With r²SCAN+rVV10, we obtain for monoclinic Rb5BrCl4 [C2/m] a CBM effective mass of 0.42 m₀.
With r²SCAN+rVV10, we obtain for triclinic BaAg2Te2 [P-1] an elastic constant C45 of 0.8 GPa, an elastic constant C46 of -3.3 GPa and an elastic constant C56 of -3.7 GPa.